Calculated properties

Crystal; Symmetry; Theory; Result; observed
SnBr2; I4_1/amd; r2SCAN+rVV10; "density 4.45 g/cm³; energy above competing phases 68 meV/atom; cohesive energy 2.91 eV/atom"; SnBr2 (Pnma): density = 4.923 g/cm³, cohesive energy = 2.71 eV per atom (heats of formation)
BeHfN2; P3m1; PBE; volume 10.5 Å³/atom; -